Simulation summary

- rhombohedral Zr5Al2C3 (space group No. 166): SevenNet-l3i5 (machine-learned potential) (remark: without LO-TO splitting) highest zone-center phonon frequency 594 cm⁻¹
- tetragonal Cs3BrI2 (space group No. 123), biaxially strained by +1% in the (001) plane: MACE-MPA-0 (machine-learned potential) (remark: without LO-TO splitting) highest zone-center phonon frequency 115 cm⁻¹